Computed values

crystal, symmetry, case, method, remark, result, lab value
rhombohedral Sr-Pt-Cu-Zn compound SrPtCuZn, "R3m, #160", -, r²SCAN, -, volume 21.4 Å³ per atom, -
Ge2InSbSe5, R3m, -, rVV10, "doubtful: differences from other cells or methods may come from unequal k-meshes, smearings or other settings", lowest optical phonon at the zone centre (negative if imaginary) 19.18 cm⁻¹, -
cubic ruthenium silicide (Ru₂Si), "Fm3̄m, #225", -, r²SCAN, -, volume 14.5 Å³ per atom, -
15R-zinc monosulfide, "R3m, #160", "(0001) biaxial strain, ε = +0.8%", r²SCAN, -, lattice constant a 3.837 Å; lattice constant c 46.58 Å; density 4.085 g/cm³; mean distance to the nearest neighbour 2.340 Å; shortest distance from S to its first shell of neighbours 2.336 Å; longest distance from S to its first shell of neighbours 2.345 Å, "unstrained ZnS (SiC-type polytype, c = 46.79 A, R3m): a = 3.822, c = 46.79 Å; unstrained ZnS (phase not stated): density = 4.087 g/cm³ (298 K)"
orthorhombic Ta-Nb-Co-Ga compound TaNb₂Co₆Ga₃, "Immm, #71", -, MACE-MPA-0 (machine-learned potential), -, shear modulus (Hill average) 56.02 GPa; Young's modulus (Hill average) 154.7 GPa; highest zone-centre vibration of the computed cell 241.8 cm⁻¹; energy of mixing from TaCo2Ga and NbCo2Ga in the Fm-3m structure -2.116 meV/atom; Poisson's ratio (Hill average) 0.381; longitudinal speed of sound in a polycrystal 5.428 km/s, -
monoclinic LuHTeSe, "Pm, #6", -, HSE06+D3, without LO-TO splitting, highest zone-center phonon 2409 cm⁻¹, -
InAlAsSb, Pmmn, -, HSE, doubtful: it includes the strain energy of another functional's geometry, formation energy 0.01 eV per atom, -
cubic potassium sodium rhodium fluoride (K₂NaRhF₆), "Fm3̄m, #225", -, r2SCAN+rVV10, doubtful, hole mass (harmonic mean over directions) 5.967 m_e, -
orthorhombic Nb-V-Al compound NbVAl, "Imma, #74", -, r²SCAN, -, lattice constant a 4.909 Å; lattice constant b 5.156 Å; lattice constant c 7.378 Å; density 6.077 g/cm³; mean distance to the nearest neighbour 2.649 Å, -
GaBNAs, P-6m2, -, r2SCAN+D3(BJ), -, lowest optical phonon at the zone centre (negative if imaginary) 22.22 cm⁻¹, -
orthorhombic In₅GaP₄Sb₂, "C222, #21", -, r²SCAN, -, formation energy -0.29 eV per atom, -
tetragonal strontium titanium ruthenium oxide (Sr₂TiRuO₆), "I4/m, #87", under an applied pressure of 20 GPa, r²SCAN, -, lowest optical phonon at the zone centre (negative if imaginary) 64.91 cm⁻¹, -
tetragonal ordered Mg₀.₅Cd₀.₂₅Zn₀.₂₅S, "P4̄2m, #111", -, GGA-PBEsol, -, electron effective mass 0.20 electron masses, -
tetragonal strontium calcium bismuth sulfide (Sr₂Ca₂Bi₂S), "I4/mmm, #139", -, mBJ, -, electron effective mass 0.32 electron masses, -
orthorhombic magnesium copper telluride (MgCuTe₂), "Amm2, #38", fixed MgAgTe₂ cell, HSE, doubtful: it relaxed to a cell whose proportions differ from the given one's by over 8%, density of states within about 0.2 eV of the Fermi level 0.348 states/eV per atom; mean Fermi velocity 6.557 10⁵ m/s, -
monoclinic chromium copper telluride (CrCuTe₄), "P2/m, #10", "(100) biaxial strain, ε = +3%", GGA-PBEsol, -, lowest optical phonon at the zone centre (negative if imaginary) 51.12 cm⁻¹, -
CaBi2SnO6, R3, "+1% uniaxial strain along [11-20], other dimensions held", r2SCAN+D3(BJ)-ATM, -, mean electronic relative permittivity 4.997; long-wavelength refractive index (mean over directions) 2.236, -
cubic Nb-Ir-Ag-Al compound NbIrAgAl, "F4̄3m, #216", -, HSE, -, formation energy -0.38 eV per atom, -
tetragonal lithium strontium silver oxide (LiSr₂AgO₄), "P4/mmm, #123", -, GGA-PBEsol, -, elastic constant C33 166.1 GPa; elastic constant C44 39.27 GPa; Poisson's ratio (Hill average) 0.272; longitudinal speed of sound in a polycrystal 5.513 km/s; transverse speed of sound in a polycrystal 3.084 km/s; elastic Debye temperature 427.8 K, -
δ-Pd2Al3, P-3m1, -, PET-OMAD-S (machine-learned potential), -, lowest optical phonon at the zone centre (negative if imaginary) 145.3 cm⁻¹, -
orthorhombic GaAl₃N₃As, "Amm2, #38", -, GGA-PBEsol, -, volume 13.1 Å³ per atom, -
tetragonal Ti-Rh-Co compound Ti₃RhCo₂, "P4/mmm, #123", -, MACE-MPA-0 (machine-learned potential), -, volume 13.8 Å³ per atom, -
triclinic GePbSi₃C₄Sn, "P1, #1", -, r²SCAN, -, formation energy 0.39 eV per atom, -
tetragonal ordered In₀.₇₅Ga₀.₂₅N, "P4̄m2, #115", -, LAK, -, volume 15.0 Å³ per atom, -
monoclinic cesium gold copper selenide (Cs₂AuCuSe₂), "C2/m, #12", -, TASK, doubtful, hole mass (harmonic mean over directions) 0.540 m_e, -
rhombohedral ordered Ga₀.₅Al₀.₅N, "R3m, #160", uniaxially strained by +1% along [112̄0], HSE, -, calculated smallest direct gap 3.947 eV, -
Mg3La, Pm-3m, -, GGA-PBEsol, without LO-TO splitting, highest zone-center phonon 200 cm⁻¹, -
monoclinic Ca₅B₃O₉F, "Cm, #8", under an applied pressure of 4 GPa, DD-RSH-CAM, -, calculated band gap 8.66 eV, -
orthorhombic K₂AuBr₂Cl₂, "Cmmm, #65", "biaxially strained by -1.5% in the (001) plane, cell otherwise fixed", r²SCAN, -, mean distance to the nearest neighbour 2.693 Å; shortest distance from K to its first shell of neighbours 3.207 Å; longest distance from K to its first shell of neighbours 3.378 Å, -
tetragonal Sr₃Sc₂Au₂O₅Se₂, "I4/mmm, #139", -, HSE, -, calculated band gap 1.44 eV, -
Cd2GeSiAs2P2, C2, -, r²SCAN, -, density 4.814 g/cm³; mean distance to the nearest neighbour 2.378 Å; lattice constant a 8.243 Å; lattice constant b 10.89 Å; lattice constant c 5.794 Å; β of the conventional cell 134.6 °, -
Al4PAsSb2, Pmm2, -, PBEsol+D4+SOC, without LO-TO splitting, highest zone-center phonon 397 cm⁻¹, -